DFT results

Formula & Symmetry & System & Method & Result \\
\hline
Co2AlSi2 & No. 164 & substitutional Be impurity at the Si site (Be_Si), dopant: Be, 16.7% & DFT (r2SCAN) & density of states within about 0.4 eV of the Fermi level 0.511 states/eV per atom \\
Ga3Al2N3Sb2 & No. 8 & - & DFT (PBEsol) & density of states within about 0.4 eV of the Fermi level 0.116 states/eV per atom \\
Hf2AlGe4 & No. 115 & - & DFT (r2SCAN) & density of states within about 0.4 eV of the Fermi level 0.257 states/eV per atom \\
MgAg5Bi2Se8 & No. 119 & well-separated dopants & DFT (r2SCAN) & density of states within about 0.4 eV of the Fermi level 0.502 states/eV per atom; interaction energy of the pair (negative for attraction) -0.023 eV \\